{"formula": "Mg2V2O7", "sg": "P-1", "case": "Mo substitutional on vanadium (Mo_V), atomic position 2i: 0.46, 0.15, 0.36", "xc": "DD-RSH-CAM", "remark": "further charges may be stable", "zero-phonon transition energy for electron capture by the q = +1 defect [eV]": 3.65, "relaxation energy for electron capture in charge state +1 [eV]": 1.33, "⟨ħω⟩ (e⁻ capture, initial q = +1) [meV]": 96, "Huang–Rhys factor (lower bound) for electron capture in the +1 charge state": 13.8, "classical nonradiative multiphonon (NMP) barrier for electron capture in charge state +1 [eV]": 1.01, "vertical emission energy for radiative electron capture by the +1 state [eV]": 2.32}